When La$_2$Ni$_3$/ZnTe(110) is calculated with r2SCAN, the interface energy is -1.26 J/m². When Mo$_2$N/GaP(100) is calculated with r2SCAN, the interface energy is 1.26 J/m².